Relaxed structures from a DFT study of Zn on Hf's site near the interface of amorphous HfO2 on amorphous In3GaZn2O8

They can include metastable forms and reference structures, such as a clean host or a free molecule. Learned potentials proposed many of the starting structures, and made any amorphous part.

A periodic cell (Ga10Hf39In30O160Zn21, charge -1, net moment 1 μB), relaxed in HSE06:
260
Lattice="11 0 0 0 11 0 0 0 26.6804" pbc="T T T"
O 4.351 5.827 0.34
In 1.699 9.261 0.287
O 5.039 10.991 0.511
Ga 0.817 4.083 0.737
O 3.462 8.303 0.725
In 9.664 1.834 0.94
O 10.502 5.428 0.946
Zn 5.045 1.804 1.108
O 0.351 7.837 1.136
O 7.104 5.299 1.321
Zn 6.9 7.372 1.382
O 7.41 9.703 1.456
O 8.83 7.378 1.666
In 9.606 9.401 1.79
In 1.901 0.96 1.928
O 0.693 10.247 1.922
O 0.623 2.622 1.963
Zn 5.79 4.113 2.016
O 1.93 5.094 1.95
In 4.856 9.513 1.969
In 3.631 6.552 2.113
Zn 7.217 0.439 2.298
O 3.56 2.145 2.442
In 8.885 5.263 2.377
Ga 0.698 6.472 2.383
O 9.237 0.421 2.461
O 6.432 2.28 2.476
O 5.387 7.619 2.743
O 9.167 3.211 2.801
O 3.111 10.409 2.93
Zn 3.033 3.84 3.243
O 4.646 5.014 3.321
O 2.082 7.379 3.26
O 5.757 10.705 3.556
O 10.495 5.974 3.676
In 1.51 9.273 3.698
Zn 4.198 0.846 3.854
Zn 7.682 2.491 3.941
O 10.241 9.129 3.903
In 0.006 3.371 4.007
O 0.638 1.296 4.343
O 7.896 5.629 4.259
In 9.911 0.151 4.51
In 5.777 6.519 4.607
In 9.213 7.408 4.641
O 1.869 3.998 4.746
O 7.973 0.688 4.927
O 7.249 8.083 4.88
In 6.609 9.925 5.317
O 3.447 1.299 5.52
O 3.816 6.886 5.649
O 7.07 3.099 5.699
O 9.818 3.699 5.663
O 1.827 9.293 5.752
Ga 8.099 4.654 5.864
In 2.591 5.252 6.218
In 1.504 1.092 6.266
O 6.3 5.507 6.348
O 4.721 9.694 6.335
O 10.612 0.011 6.537
O 9.88 7.89 6.545
Ga 3.335 8.446 6.501
Ga 4.241 0.39 6.92
In 7.615 1.417 6.933
Zn 5.503 3.593 6.876
Zn 0.28 9.152 6.964
O 7.419 10.355 7.203
O 5.554 1.562 7.401
O 3.825 4.25 7.497
O 8.787 5.285 7.486
O 1.018 5.485 7.498
In 10.567 3.951 7.676
O 2.722 0.271 7.928
O 0.833 2.222 7.934
Ga 9.137 7.022 7.94
O 9.059 2.29 8.076
Zn 6.356 6.046 8.163
O 2.812 8.086 8.242
In 10.285 0.557 8.574
O 7.528 7.543 8.743
O 6.323 4.072 8.818
O 0.462 9.739 8.863
Zn 1.47 6.703 8.979
In 7.022 9.652 9.087
O 10.399 6.999 9.291
Zn 5.414 1.314 9.413
Zn 2.124 1.903 9.365
In 4.295 4.452 9.539
In 2.602 9.761 9.524
O 5.01 10.38 9.579
O 7.278 1.24 9.743
In 8.012 3.342 9.748
O 9.025 10.025 9.742
O 10.028 4.213 9.799
O 5.259 6.407 9.828
O 3.976 2.443 9.897
O 2.652 5.633 10.257
Ga 10.492 8.78 10.259
O 10.413 1.178 10.528
O 2.307 0.421 10.749
O 1.318 8.014 10.712
Ga 9.792 5.884 10.781
In 6.995 7.037 10.981
In 3.768 7.158 11.138
O 1.639 2.941 11.196
O 8.001 5.253 11.169
O 6.635 9.054 11.162
In 8.511 0.567 11.26
O 9.156 7.645 11.327
O 3.567 9.124 11.538
Ga 5.154 10.114 11.541
In 10.6 3.009 11.59
O 8.505 2.693 11.773
Zn 0.749 0.368 11.858
In 3.552 1.901 11.931
O 4.031 4.046 12.129
In 2.022 4.761 12.117
O 10.795 9.667 12.086
O 5.412 0.866 12.23
O 10.866 5.216 12.172
O 5.399 6.73 12.548
In 1.314 8.303 12.787
Zn 8.041 4.199 12.912
O 8.057 10.686 13.036
In 9.113 8.782 13.083
O 10.818 1.502 13.168
O 2.588 6.575 13.172
Ga 4.965 5.08 13.284
O 2.608 0.998 13.572
O 5.199 9.846 13.68
O 6.387 4.083 13.807
O 10.69 7.477 13.862
O 1.221 3.919 13.963
Zn 5.864 8.036 13.981
O 7.725 7.731 14.102
Hf 6.354 0.406 14.227
Zn 3.37 10.363 14.346
O 9.194 4.585 14.423
Hf 10.967 5.569 14.384
O 2.234 8.759 14.647
Zn 9.78 0.726 14.713
Hf 1.184 2.018 14.704
O 4.316 5.297 15.019
O 5.209 1.919 15.103
O 8.069 0.438 15.405
Hf 3.125 6.992 15.355
O 0.487 10.945 15.399
Zn 8.287 6.719 15.583
O 10.434 2.431 15.679
O 4.889 7.971 15.674
Hf 5.827 3.89 15.787
O 1.475 5.914 15.831
O 2.452 2.384 16.246
O 5.854 10.765 16.197
O 10.001 5.945 16.262
O 3.11 10.727 16.295
O 7.488 2.798 16.395
O 6.963 5.441 16.39
Hf 9.252 3.866 16.453
Hf 1.367 9.737 16.693
Hf 4.346 1.213 16.868
O 7.637 7.934 17.071
Hf 5.805 8.93 17.208
Hf 7.787 0.914 17.339
O 4.674 3.374 17.345
O 2.485 7.836 17.262
O 10.789 8.29 17.392
O 0.127 4.107 17.613
Hf 0.638 6.415 17.67
O 9.469 10.689 17.69
Hf 2.002 3.313 17.932
O 8.626 4.651 18.23
O 9.232 2.075 18.286
O 5.957 1.274 18.354
Hf 7.088 6.026 18.361
O 5.303 7.398 18.436
Hf 9.036 8.806 18.363
O 4.484 9.899 18.526
O 7.213 10.015 18.522
O 1.282 10.669 18.481
O 3.361 1.888 18.687
O 2.179 5.189 18.707
O 0.891 2.123 19.136
Hf 10.478 0.568 19.264
O 5.945 4.832 19.305
Hf 3.612 8.144 19.401
Hf 5.243 3.011 19.479
Hf 10.041 3.682 19.467
O 10.681 5.875 19.517
O 8.351 7.187 19.508
O 1.496 7.726 19.735
O 10.004 9.504 20.015
Hf 5.886 10.683 20.038
Hf 2.509 0.666 20.091
O 6.824 2.546 20.558
Hf 1.519 5.79 20.65
O 4.533 1.036 20.729
O 8.715 4.504 20.75
O 3.606 6.569 20.671
O 2.721 9.703 20.738
O 9.847 1.948 20.756
O 5.069 9.025 20.913
O 0.657 0.178 21.007
O 0.516 3.995 21.015
O 4.28 3.705 21.171
Hf 9.293 6.347 21.202
Hf 0.704 9.074 21.2
O 7.33 10.681 21.366
O 2.333 1.916 21.704
O 0.11 6.994 21.879
Hf 0.381 2.161 22.101
Hf 7.455 3.593 22.063
O 8.022 7.656 22.072
Hf 4.346 5.505 22.269
O 6.36 5.276 22.369
O 2.228 5.64 22.554
Hf 3.884 9.143 22.602
Hf 8.219 9.557 22.647
Hf 4.165 2.157 22.681
O 1.95 8.564 22.818
O 10.23 9.405 22.797
O 4.186 0.037 23.123
O 8.8 5.417 23.08
O 8.849 2.54 23.235
O 6.169 2.364 23.265
O 4.758 7.388 23.279
O 0.638 0.662 23.728
O 4.037 4.051 23.672
O 0.521 3.223 23.794
Hf 7.265 6.634 23.777
Hf 1.33 6.876 23.858
O 7.252 8.706 24.225
O 8.629 10.922 24.236
Zn 9.926 4.282 24.475
O 3.254 1.839 24.597
Hf 7.536 1.655 24.657
Hf 10.538 10.258 24.692
O 3.715 9.197 24.84
O 6.118 0.19 24.943
O 10.882 6.008 24.912
O 5.733 5.807 24.974
O 2.805 6.294 25.064
O 8.099 3.539 25.159
O 0.62 8.55 25.248
Hf 4.105 0.103 25.268
Hf 1.159 1.953 25.257
Hf 3.892 4.362 25.647
O 8.269 6.469 25.563
Hf 4.479 7.406 25.589
Zn 7.015 4.841 26.137
Hf 7.292 9.89 26.071
O 10.853 0.574 26.191
O 10.636 3.123 26.244
O 9.295 9.174 26.221
O 2.209 3.521 26.313
Hf 9.992 7.102 26.362
O 2.388 0.296 26.529
O 6.034 8.319 26.544
O 7.945 1.03 26.605
O 5.317 3.317 26.62

A periodic cell (Ga10Hf39In30O160Zn21, charge -2), relaxed in HSE06:
260
Lattice="11 0 0 0 11 0 0 0 26.6804" pbc="T T T"
O 5.227 3.368 0.048
O 4.346 5.874 0.348
In 1.704 9.276 0.278
O 5.072 0.01 0.521
Ga 0.814 4.085 0.74
O 3.461 8.325 0.736
In 9.658 1.838 0.929
O 10.501 5.428 0.956
Zn 5.015 1.808 1.134
O 0.375 7.833 1.139
O 7.074 5.362 1.37
Zn 6.919 7.423 1.396
O 7.432 9.71 1.457
O 8.849 7.389 1.717
In 9.611 9.415 1.784
In 1.898 0.966 1.919
O 0.694 10.251 1.924
O 0.627 2.634 1.977
Zn 5.756 4.13 1.991
O 1.935 5.098 1.952
In 4.863 9.523 1.958
In 3.631 6.576 2.125
Zn 7.218 0.462 2.244
In 8.874 5.266 2.376
Ga 0.697 6.469 2.386
O 9.243 0.436 2.468
O 3.545 2.146 2.473
O 6.433 2.292 2.472
O 9.162 3.221 2.81
O 5.382 7.641 2.766
O 3.112 10.412 2.934
Zn 3.024 3.852 3.244
O 4.636 5.028 3.333
O 2.076 7.371 3.286
O 5.762 10.719 3.549
O 10.502 5.955 3.683
In 1.511 9.274 3.69
Zn 4.194 0.841 3.861
Zn 7.672 2.487 3.934
O 10.25 9.137 3.909
In 0.001 3.386 4.005
O 7.903 5.634 4.273
O 0.633 1.309 4.353
In 9.911 0.16 4.502
In 5.782 6.518 4.602
In 9.215 7.411 4.617
O 1.866 3.999 4.757
O 7.975 0.69 4.934
O 7.254 8.083 4.895
In 6.61 9.93 5.3
O 3.448 1.301 5.529
O 7.068 3.098 5.7
O 9.817 3.696 5.673
O 3.819 6.886 5.659
O 1.828 9.3 5.751
Ga 8.101 4.651 5.866
In 2.592 5.255 6.217
In 1.502 1.091 6.263
O 6.294 5.502 6.349
O 4.722 9.694 6.333
O 10.608 0.008 6.536
O 9.882 7.878 6.536
Ga 3.334 8.448 6.495
Ga 4.242 0.387 6.922
In 7.614 1.413 6.928
Zn 5.5 3.591 6.869
Zn 0.274 9.149 6.95
O 7.412 10.352 7.199
O 5.554 1.56 7.405
O 3.822 4.244 7.497
O 8.779 5.277 7.496
O 1.018 5.48 7.501
In 10.566 3.947 7.677
O 2.722 0.267 7.93
O 0.829 2.216 7.935
Ga 9.133 7.017 7.93
O 9.054 2.282 8.078
Zn 6.354 6.039 8.162
O 2.814 8.082 8.237
In 10.281 0.549 8.569
O 7.524 7.538 8.739
O 6.32 4.064 8.821
O 0.458 9.73 8.856
Zn 1.47 6.701 8.975
In 7.017 9.644 9.08
O 10.39 6.991 9.287
Zn 5.416 1.306 9.412
Zn 2.124 1.893 9.358
In 4.294 4.444 9.537
In 2.602 9.751 9.519
O 5.01 10.374 9.579
In 8.009 3.33 9.748
O 9.02 10.015 9.737
O 7.277 1.231 9.75
O 10.024 4.201 9.799
O 5.258 6.4 9.83
O 3.974 2.433 9.893
O 2.652 5.624 10.248
Ga 10.485 8.771 10.249
O 10.409 1.169 10.522
O 2.305 0.41 10.743
O 1.315 8.005 10.697
Ga 9.784 5.872 10.775
In 6.992 7.029 10.981
In 3.767 7.145 11.145
O 1.636 2.93 11.185
O 7.994 5.239 11.169
O 6.636 9.047 11.157
In 8.512 0.552 11.262
O 9.146 7.631 11.325
O 3.567 9.115 11.525
Ga 5.155 10.104 11.543
In 10.598 2.997 11.593
Zn 0.747 0.352 11.846
O 8.502 2.68 11.774
In 3.55 1.892 11.925
O 4.034 4.039 12.117
In 2.02 4.749 12.105
O 10.787 9.653 12.071
O 5.411 0.86 12.229
O 10.863 5.204 12.161
O 5.404 6.723 12.551
In 1.31 8.29 12.77
Zn 8.024 4.181 12.914
O 8.06 10.67 13.039
O 2.595 6.564 13.138
In 9.11 8.765 13.083
O 10.819 1.479 13.155
Ga 4.958 5.074 13.283
O 2.611 0.982 13.558
O 5.202 9.835 13.671
O 6.373 4.075 13.816
O 10.69 7.46 13.844
O 1.22 3.899 13.943
Zn 5.865 8.027 13.995
O 7.725 7.718 14.11
Hf 6.345 0.406 14.233
Zn 3.37 10.351 14.339
O 9.192 4.554 14.411
Hf 10.959 5.55 14.372
O 2.241 8.748 14.608
Zn 9.784 0.702 14.708
Hf 1.187 2 14.694
O 4.298 5.293 15.009
O 5.196 1.909 15.113
Hf 3.115 6.998 15.345
O 8.061 0.462 15.393
O 0.487 10.921 15.388
Zn 8.276 6.709 15.601
O 10.444 2.416 15.651
O 4.882 7.966 15.682
Hf 5.802 3.896 15.8
O 1.473 5.896 15.798
O 2.453 2.349 16.233
O 9.997 5.935 16.235
O 5.854 10.753 16.19
O 3.112 10.698 16.287
O 7.466 2.812 16.387
Hf 9.259 3.836 16.445
O 6.915 5.462 16.395
Hf 1.362 9.725 16.71
Hf 4.331 1.192 16.877
O 7.634 7.933 17.082
O 2.44 7.829 17.216
Hf 5.802 8.926 17.222
Hf 7.78 0.924 17.33
O 4.618 3.386 17.343
O 10.774 8.282 17.394
O 0.158 4.119 17.576
Hf 0.639 6.404 17.646
O 9.45 10.693 17.679
Hf 2.048 3.324 17.911
O 9.258 2.113 18.18
O 8.642 4.678 18.194
O 5.948 1.281 18.34
Hf 7.094 6.026 18.37
Hf 9.032 8.809 18.38
O 5.3 7.404 18.455
O 4.492 9.909 18.528
O 7.206 10.024 18.531
O 1.283 10.676 18.472
O 3.367 1.876 18.693
O 2.186 5.199 18.701
O 0.919 2.147 19.102
Hf 10.494 0.589 19.22
O 5.949 4.819 19.292
Hf 10.068 3.704 19.433
Hf 5.243 3.008 19.496
O 10.7 5.893 19.498
O 8.351 7.192 19.523
Hf 3.641 8.168 19.466
O 1.536 7.748 19.764
O 10.019 9.509 20
Hf 5.879 10.71 20.045
Hf 2.48 0.727 20.148
O 6.824 2.5 20.542
O 9.836 1.968 20.624
O 4.514 1.057 20.747
O 8.703 4.513 20.696
Hf 1.532 5.791 20.652
O 3.633 6.56 20.677
O 2.707 9.758 20.772
O 5.045 9.037 20.917
O 0.61 0.206 21.002
O 0.475 4.008 21.026
O 4.266 3.708 21.169
Hf 9.304 6.328 21.211
Hf 0.702 9.094 21.21
O 7.308 10.638 21.379
O 2.272 1.938 21.764
O 0.121 6.993 21.872
Hf 0.235 2.158 22.139
Hf 7.549 3.515 22.057
O 8.051 7.636 22.101
Hf 4.384 5.504 22.282
O 6.386 5.234 22.389
O 2.242 5.639 22.551
Hf 3.875 9.161 22.635
Hf 4.154 2.18 22.692
Hf 8.211 9.546 22.68
O 1.95 8.566 22.833
O 10.231 9.401 22.798
O 4.199 0.058 23.13
O 8.91 2.391 23.09
O 8.821 5.371 23.073
O 6.189 2.395 23.266
O 4.752 7.394 23.277
O 0.618 0.666 23.725
O 4.045 4.064 23.688
O 0.492 3.233 23.812
Hf 7.283 6.594 23.786
Hf 1.33 6.858 23.857
O 7.219 8.689 24.231
O 8.634 10.863 24.286
Zn 9.835 4.232 24.523
Hf 7.628 1.744 24.612
O 3.259 1.851 24.608
Hf 10.545 10.251 24.702
O 3.741 9.226 24.846
O 6.152 0.26 24.945
O 10.885 5.993 24.915
O 5.741 5.824 24.999
O 2.814 6.317 25.069
Hf 1.165 1.964 25.242
Hf 4.15 0.135 25.271
O 8.055 3.551 25.308
O 0.628 8.538 25.251
O 8.289 6.489 25.568
Hf 4.505 7.432 25.596
Hf 3.878 4.404 25.663
Hf 7.319 9.939 26.051
O 10.89 0.565 26.197
Zn 7.024 4.847 26.195
O 9.318 9.164 26.238
O 10.644 3.11 26.258
O 2.198 3.545 26.303
Hf 10.016 7.099 26.359
O 2.424 0.302 26.547
O 7.991 0.99 26.604
O 6.031 8.364 26.567
